bare Si(100) in the p(2×2) buckled-dimer reconstruction, C atom (bonded to 3 H and Si; one of 3 alike) of intact adsorbed SiMe3(NMe2), areal coverage of 0.85 per square nanometer | PBEsol ΔSCF on r²SCAN+rVV10 geometries (remark: not checked against measurements) | core-level C 1s binding-energy shift (relative to C bonded to 3 H and Si in gaseous SiMe3(NMe2)) -0.09 eV
amorphous multicomponent oxide with In, Ga and Zn cations in a mole ratio of 10:1:1, O atom (bonded to 1 In, 1 Ga and 1 Zn; to 2 In, 1 Ga and 1 Zn without the defect; 2.86 Å from the defect) at interstitial H (charge -1; as a hydroxyl; nearest metals Ga at 2.7 Å, Zn at 2.7 Å, In at 2.8 Å, In at 3.0 Å and In at 3.2 Å) | LAK on r²SCAN geometries (remark: such values missed their lab check; a learned potential made the glass; it may ionize in a larger cell; metals trap two of the electrons, and in HSE06 such forms are almost never as stable as charge +1; includes a lasting rearrangement of the glass) | quadrupole coupling C_Q of ¹⁷O 4.33 MHz
the gas-phase dissociation BH2(NiPr2) → BH2 + NiPr2 | r²SCAN-D4//ωB97X-D3(BJ) (remark: not checked against measurements) | bond dissociation energy at 0 K 5.23 eV
amorphous SiO₂ with 4.1 OH groups/nm², C atom (in C6H16NSi; bonded to H, N and 2 C; one of 2 alike) of reacted SiH3(NiPr2) (split into C6H16NSi (on O) and H (on Si)), areal coverage of 0.69 per square nanometer | r²SCAN ΔSCF on r²SCAN+rVV10 geometries (remark: not checked against measurements; one small patch, and a learned potential made the glass; the surface is metastable, as it has a lower form; other products may be lower) | core-level C 1s binding-energy shift (relative to C bonded to H, N and 2 C in gaseous SiH3(NiPr2)) 0.18 eV
clean AlN(10-10), reaction PH3(g) → PH2* + H* (dissociative adsorption; PH2 goes to the Al atom and H to the N atom) at two top atoms that face each other across a trough (bare Al and bare N), 1.23 nm² cell | RPBE//r²SCAN+rVV10 (remark: not checked against measurements) | adsorption energy before reaction (negative if bound) -0.59 eV | reaction energy (from the separated reactants to the product) -1.31 eV
gaseous Al(OAc)2, name: bis(acetato)aluminium | binary-encounter-Bethe (BEB) theory on G0W0 levels//ωB97X-D3(BJ) (remark: not checked against measurements) | electron-impact ionization rate coefficient (Maxwellian electrons, kT = 2 eV) 6e-16 m³/s | electron-impact ionization rate coefficient (Maxwellian electrons, kT = 3 eV) 3.7e-15 m³/s | electron-impact ionization rate coefficient (Maxwellian electrons, kT = 5 eV) 2.2e-14 m³/s | electron-impact ionization rate coefficient (Maxwellian electrons, kT = 10 eV) 1.1e-13 m³/s
CoSi2 in Fm-3m, cleavage through a sheet of interstitial C in the (111) plane, fluorite-type structure, 2.05 C per nm² or 1 per 4 primitive cells of the plane, neutral cell, cut between atomic planes 1.53 Å apart, with Si outermost on both sides, with C in the crystal before cleaving | r2SCAN | Bader charge of C -1.92 e | shortest C-Si distance 1.758 Å | expansion normal to the sheet 0.14 Å
H-covered Ge(110), reaction Cl(g) + H* → HCl(g) (abstraction by a radical) at a surface Ge atom, 1.36 nm² cell | RPBE//r²SCAN+rVV10 (remark: r2SCAN+rVV10 missed its lab check on barriers; no saddle was found) | overall barrier (largest rise from any state to a later one, desorption included) 0.01 eV